DFT results

Q: What does DFT (r2SCAN) give for TaNb₅N₆ (space group Cm)?
A: The average nearest-neighbor distance at the 6-coordinate N site is 2.234 Å.